DFT results

Task: estimate the r2SCAN meta-GGA result for tetragonal Y2Sc2Tl2O in I4/mmm, #139.
Answer: volumetric mass density 7.38 g/cm^3, energy relative to the most stable decomposition products -51 meV per atom, cohesive energy 4.65 eV/atom and electronic DOS g(EF) 0.15 per eV per atom

Task: estimate the r2SCAN meta-GGA result for trigonal SnTe2 in P-3m1, #164.
Answer: volumetric mass density 6.02 g/cm^3, energy relative to the most stable decomposition products 48 meV per atom, cohesive energy 2.73 eV/atom and electronic DOS g(EF) 0.30 per eV per atom

Q: What does r2SCAN meta-GGA give for half-Heusler LiGaSi?
A: The volumetric mass density is 3.46 g/cm^3, the energy relative to the most stable decomposition products is 17 meV per atom and the cohesive energy is 3.27 eV/atom.

Q: What does r2SCAN meta-GGA give for TiCuGa2 in P4/mmm?
A: The volumetric mass density is 7.31 g/cm^3, the energy relative to the most stable decomposition products is -29 meV per atom, the cohesive energy is 3.96 eV/atom and the electronic DOS g(EF) is 0.38 per eV per atom.

Q: What does r2SCAN meta-GGA give for orthorhombic Sc2InAl2 in Cmmm, #65?
A: The volumetric mass density is 4.34 g/cm^3, the energy relative to the most stable decomposition products is 16 meV per atom, the cohesive energy is 4.05 eV/atom and the electronic DOS g(EF) is 0.56 per eV per atom.

Q: What does r²SCAN+rVV10 give for BiTaO4 in Pnna?
A: The volumetric mass density is 9.19 g/cm^3, the energy relative to the most stable decomposition products is -32 meV per atom and the cohesive energy is 6.19 eV/atom.
When BiTaO4 (phase not stated) is measured, the density is 9.149 g/cm³ (from XRD lattice parameters).

Q: What does r2SCAN meta-GGA give for hexagonal Hf2S in P6_3/mmc, #194?
A: The volumetric mass density is 11.11 g/cm^3, the energy relative to the most stable decomposition products is -44 meV per atom, the cohesive energy is 6.40 eV/atom and the electronic DOS g(EF) is 0.37 per eV per atom.
In the lab, Hf2S (P63/mmc) shows a density of 11 g/cm³ (x-ray).

Task: estimate the rev-vdW-DF2 result for orthorhombic Y3CBi in Cmcm, #63 (no spin).
Answer: volumetric mass density 6.75 g/cm^3

Task: estimate the r²SCAN+rVV10 result for Zn2TeS in Cm.
Answer: volumetric mass density 5.14 g/cm^3, energy relative to the most stable decomposition products 49 meV per atom and cohesive energy 2.92 eV/atom

Q: What does r2SCAN meta-GGA give for NdCuSb2 in P4/nmm?
A: The volumetric mass density is 7.78 g/cm^3, the energy relative to the most stable decomposition products is -8 meV per atom and the electronic DOS g(EF) is 0.32 per eV per atom.

Task: estimate the r2SCAN meta-GGA result for orthorhombic Er6Ni2Sn in Immm, #71.
Answer: volumetric mass density 9.38 g/cm^3, energy relative to the most stable decomposition products 32 meV per atom and electronic DOS g(EF) 0.77 per eV per atom

Q: What does r2SCAN meta-GGA give for orthorhombic Hf3C2N in Immm, #71?
A: The volumetric mass density is 13.02 g/cm^3, the energy relative to the most stable decomposition products is -8 meV per atom, the cohesive energy is 8.00 eV/atom and the electronic DOS g(EF) is 0.17 per eV per atom.

Q: What does r2SCAN meta-GGA give for trigonal BaBi2O6 in P-31m, #162?
A: The volumetric mass density is 6.88 g/cm^3, the energy relative to the most stable decomposition products is -10 meV per atom and the cohesive energy is 4.12 eV/atom.

Task: estimate the r²SCAN+U result for PbCr2TeO8 in Cmmm.
Answer: volumetric mass density 6.97 g/cm^3 and energy relative to the most stable decomposition products 93 meV per atom

Q: What does r2SCAN meta-GGA give for rhombohedral La2Zn15Al2 in R-3m, #166?
A: The volumetric mass density is 6.99 g/cm^3, the energy relative to the most stable decomposition products is 14 meV per atom, the cohesive energy is 2.25 eV/atom and the electronic DOS g(EF) is 0.20 per eV per atom.

Q: What does GGA-PBEsol give for LaAg4Ga2 in Cmmm?
A: The volumetric mass density is 8.70 g/cm^3, the energy relative to the most stable decomposition products is 14 meV per atom and the electronic DOS g(EF) is 0.50 per eV per atom.

Q: What does r2SCAN meta-GGA give for trigonal InZrS2 in P-3m1, #164?
A: The volumetric mass density is 4.80 g/cm^3, the energy relative to the most stable decomposition products is 37 meV per atom, the cohesive energy is 4.81 eV/atom and the electronic DOS g(EF) is 0.42 per eV per atom.

Task: estimate the vdW-DF-cx result for 2H-WTe2.
Answer: volumetric mass density 9.81 g/cm^3 and energy relative to the most stable decomposition products 22 meV per atom
Experimentally, WTe2 (Pmn21) has a density of 9.4 g/cm³.

Task: estimate the r2SCAN meta-GGA result for trigonal TiNi3Al2 in P-3m1, #164.
Answer: volumetric mass density 6.28 g/cm^3, energy relative to the most stable decomposition products 11 meV per atom, cohesive energy 4.94 eV/atom and electronic DOS g(EF) 0.55 per eV per atom

Q: What does r²SCAN+rVV10 give for monoclinic Y4O in C2/c, #15?
A: The volumetric mass density is 4.28 g/cm^3.

Task: estimate the r2SCAN meta-GGA result for orthorhombic SrIrIn4 in Pmma, #51.
Answer: volumetric mass density 8.45 g/cm^3, energy relative to the most stable decomposition products -23 meV per atom, cohesive energy 3.56 eV/atom and electronic DOS g(EF) 0.23 per eV per atom

Q: What does HSE06 hybrid DFT give for hexagonal PrCd3P3 in P6_3/mmc, #194?
A: The volumetric mass density is 5.61 g/cm^3 and the energy relative to the most stable decomposition products is -19 meV per atom.

Q: What does r2SCAN meta-GGA give for orthorhombic Mg2HgTe3 in Cmc2_1, #36?
A: The volumetric mass density is 5.09 g/cm^3, the energy relative to the most stable decomposition products is 13 meV per atom and the cohesive energy is 2.54 eV/atom.

Task: estimate the r²SCAN+rVV10 result for Fe2TiSi in Fm-3m.
Answer: volumetric mass density 6.97 g/cm^3, energy relative to the most stable decomposition products -50 meV per atom and cohesive energy 5.45 eV/atom

Q: What does r²SCAN+U give for orthorhombic W3O8 in Pbam, #55?
A: The volumetric mass density is 8.07 g/cm^3, the energy relative to the most stable decomposition products is 25 meV per atom and the electronic DOS g(EF) is 0.07 per eV per atom.

Task: estimate the r²SCAN+U result for rhombohedral Cr2O3 in R-3c, #167.
Answer: volumetric mass density 5.20 g/cm^3 and energy relative to the most stable decomposition products -156 meV per atom
Experiment gives it a density of 5.1 g/cm³ (powder, pigment, specific gravity).

Task: estimate the r2SCAN meta-GGA result for orthorhombic Ce2OsSi3 in Fmmm, #69.
Answer: volumetric mass density 7.61 g/cm^3, energy relative to the most stable decomposition products 61 meV per atom, cohesive energy 5.73 eV/atom and electronic DOS g(EF) 0.84 per eV per atom

Task: estimate the r²SCAN+rVV10 result for orthorhombic Ag2SbTe3 in Immm, #71.
Answer: volumetric mass density 7.55 g/cm^3, energy relative to the most stable decomposition products 22 meV per atom, cohesive energy 2.85 eV/atom and electronic DOS g(EF) 0.51 per eV per atom

Q: What does r2SCAN meta-GGA give for tetragonal DyIr2Si2 in P4/nmm, #129?
A: The volumetric mass density is 12.13 g/cm^3, the energy relative to the most stable decomposition products is 29 meV per atom and the electronic DOS g(EF) is 0.43 per eV per atom.

Task: estimate the r2SCAN meta-GGA result for monoclinic Hf3ZrN2 in C2/m, #12.
Answer: volumetric mass density 11.54 g/cm^3, energy relative to the most stable decomposition products 10 meV per atom, cohesive energy 7.13 eV/atom and electronic DOS g(EF) 0.74 per eV per atom

Task: estimate the r2SCAN meta-GGA result for cubic Cd6MnO8 in Fm-3m, #225.
Answer: volumetric mass density 7.17 g/cm^3, energy relative to the most stable decomposition products 21 meV per atom and cohesive energy 3.57 eV/atom

Q: What does r2SCAN meta-GGA give for Mn2Fe5Al in I4/mmm?
A: The volumetric mass density is 6.94 g/cm^3, the energy relative to the most stable decomposition products is 59 meV per atom, the cohesive energy is 4.22 eV/atom and the electronic DOS g(EF) is 0.40 per eV per atom.